1. gallium(III) antimonide (GaSb) [P42/mnm]: vdW-DF-C09 ΔE relative to the ZB phase 95.39 meV per atom
2. aluminum monophosphide (AlP) [P42/mnm]: PET-OMat-S (machine-learned potential) ΔE relative to the ZB phase 62.03 meV per atom
3. B1 gallium monoarsenide: HSE06 (remark: doubtful: it includes the strain energy of another functional's geometry) ΔE relative to the ZB phase 426.3 meV per atom
4. wurtzite SiGe [P63mc]: rSCAN ΔE relative to the ZB phase 14.32 meV per atom
5. wurtzite BP [P63mc]: GFN1-xTB (tight binding) ΔE relative to the ZB phase 18.62 meV per atom
6. wurtzite boron monoarsenide [P63mc]: MS-PBEl ΔE relative to the ZB phase 10.34 meV per atom